* bare Pt(111) following bromine adsorption, 7.5 × 10¹⁴ cm⁻² Br added, lateral cell area of 0.80 nm²: r2SCAN+rVV10 (remark: a rebuilt layer, which a real surface needn't reach; from a provisional projection; r2SCAN+rVV10's magnetism here may be an artefact) mean ICOHP per Br-Pt bond, added Br with 2 Pt neighbors -2.29 eV, ICOBI_avg (Br–Pt) for added Br with 2 Br–Pt bonds 0.38